PBE0-D3(BJ)//ωB97X-D3(BJ) run on the gas-phase ion-pair formation e⁻ + Zn(OMe) → Zn⁺ + OCH3⁻ + e⁻ (remark: not checked against measurements) finished: E_th (thermochemical, 0 K) = 9.00 eV
PBE0-D3(BJ)//ωB97X-D3(BJ) run on gas-phase dissociative electron attachment e⁻ + AsH2(NHMe) → AsH2⁻ + NHMe (remark: not checked against measurements) finished: E_th (thermochemical, 0 K) = 1.26 eV
B2GP-PLYP-D3(BJ)//ωB97X-D3(BJ) run on dissociative electron attachment to gas-phase AlCl₃(OH₂) giving AlCl₂(OH₂)⁻ (a weakly bound complex of fragments) + Cl (remark: not checked against measurements) finished: E_th (thermochemical, 0 K) = 3.31 eV
r²SCAN-D4//ωB97X-D3(BJ) run on gas-phase negative ion formation via e⁻ + WSCl₃ → WSCl₂ + Cl⁻ (remark: not checked against measurements; a ground state's spin is unsure) finished: E_th (thermochemical, 0 K) = 0.38 eV
PBE0-D3(BJ)//ωB97X-D3(BJ) run on gas-phase dissociative ionization e⁻ + Ir(hfac)(C2H4) → Ir(hfac)⁺ + C2H4 + 2 e⁻, hfac: hexafluoroacetylacetonato (remark: not checked against measurements) finished: E_th (thermochemical, 0 K) = 10.46 eV
B2GP-PLYP-D3(BJ)//ωB97X-D3(BJ) run on gas-phase RhO(OH)⁺ production via e⁻ + RhO(OH)₂ → RhO(OH)⁺ + OH + 2e⁻ (remark: not checked against measurements; spin-contaminated) finished: E_th (thermochemical, 0 K) = 12.75 eV
CCSD(T)//ωB97X-D3(BJ) run on gas-phase DEA pathway from SiCl(SH) to the fragment anion SH⁻ and its neutral counterpart SiCl (remark: not checked against measurements) finished: E_th (thermochemical, 0 K) = 1.37 eV
PBE0-D3(BJ)//ωB97X-D3(BJ) run on the gas-phase dissociative electron attachment e⁻ + nBuSH → CH3CH2CH2CH2S + H⁻, parent molecule: 1-butanethiol (remark: not checked against measurements) finished: E_th (thermochemical, 0 K) = 2.96 eV
CCSD(T)//ωB97X-D3(BJ) run on the gas-phase dissociative electron attachment e⁻ + GaH2(SiMe3) → GaH2⁻ + SiMe3 (remark: not checked against measurements) finished: E_th (thermochemical, 0 K) = 1.79 eV
B2GP-PLYP-D3(BJ)//ωB97X-D3(BJ) run on gas-phase negative ion formation via e⁻ + SiClBr → SiBr + Cl⁻ (remark: not checked against measurements) finished: E_th (thermochemical, 0 K) = 0.82 eV
PBE0-D3(BJ)//ωB97X-D3(BJ) run on W(CO)₃⁻ formation from gaseous W(C₆H₆)(CO)₃ by electron-induced dipolar dissociation with loss of C₆H₆⁺ (remark: not checked against measurements) finished: E_th (thermochemical, 0 K) = 10.53 eV
B2GP-PLYP-D3(BJ)//ωB97X-D3(BJ) run on Mn(CO)₅ + H⁺ + 2e⁻ channel in the electron ionization of gas-phase MnH(CO)₅ (remark: not checked against measurements) finished: E_th (thermochemical, 0 K) = 16.12 eV
CCSD(T)//ωB97X-D3(BJ) run on gas-phase ion-pair formation e⁻ + PEt → P⁻ + C2H5⁺ + e⁻ (remark: not checked against measurements) finished: E_th (thermochemical, 0 K) = 9.92 eV
r²SCAN-D4//ωB97X-D3(BJ) run on SiH₂Br + H⁺ + 2e⁻ channel in the electron ionization of gas-phase SiH₃Br (remark: not checked against measurements) finished: E_th (thermochemical, 0 K) = 17.26 eV
CCSD(T)//ωB97X-D3(BJ) run on the gas-phase dissociative electron attachment e⁻ + MoCl2(NMe2) → MoCl(NMe2)⁻ + Cl (remark: not checked against measurements; a ground state's spin is unsure) finished: E_th (thermochemical, 0 K) = 3.21 eV
B2GP-PLYP-D3(BJ)//ωB97X-D3(BJ) run on the gas-phase ion-pair formation e⁻ + PtBr4 → PtBr3⁺ + Br⁻ + e⁻ (remark: not checked against measurements; a ground state's spin is unsure) finished: E_th (thermochemical, 0 K) = 8.02 eV
ωB97M-V//ωB97X-D3(BJ) run on gas-phase Mo(C₂H₄)(CO)₃⁺ production via e⁻ + Mo(C₂H₄)(CO)₄ → Mo(C₂H₄)(CO)₃⁺ + CO + 2e⁻ (remark: not checked against measurements; far from the other functionals) finished: E_th (thermochemical, 0 K) = 8.76 eV
PBE0-D3(BJ)//ωB97X-D3(BJ) run on the gas-phase dissociative ionization e⁻ + CHClI → CHI + Cl⁺ + 2 e⁻ (remark: not checked against measurements; a ground state's spin is unsure) finished: E_th (thermochemical, 0 K) = 16.95 eV
PBE0-D3(BJ)//ωB97X-D3(BJ) run on gas-phase dissociative ionization e⁻ + Si(NMe2)3(OMe) → Si(NMe2)3⁺ + OCH3 + 2 e⁻ (remark: not checked against measurements) finished: E_th (thermochemical, 0 K) = 9.85 eV
CCSD(T)//ωB97X-D3(BJ) run on W(OH)⁺ formation from gas-phase WO(OH) (e⁻ + WO(OH) → W(OH)⁺ + O + 2e⁻) (remark: not checked against measurements) finished: E_th (thermochemical, 0 K) = 15.09 eV
B2GP-PLYP-D3(BJ)//ωB97X-D3(BJ) run on gas-phase negative ion formation via e⁻ + GeHCl → GeCl + H⁻ (remark: not checked against measurements) finished: E_th (thermochemical, 0 K) = 2.19 eV
ωB97M-V//ωB97X-D3(BJ) run on gas-phase DEA pathway from BF₂(OH) to the fragment anion OH⁻ and its neutral counterpart BF₂ (remark: not checked against measurements) finished: E_th (thermochemical, 0 K) = 4.77 eV
CCSD(T)//ωB97X-D3(BJ) run on SnH₂Br⁺ formation from gas-phase SnH₃Br (e⁻ + SnH₃Br → SnH₂Br⁺ + H + 2e⁻) (remark: not checked against measurements) finished: E_th (thermochemical, 0 K) = 10.87 eV
ωB97M-V//ωB97X-D3(BJ) run on the gas-phase ion-pair formation e⁻ + TeS2 → TeS⁺ + S⁻ + e⁻ (remark: not checked against measurements) finished: E_th (thermochemical, 0 K) = 8.99 eV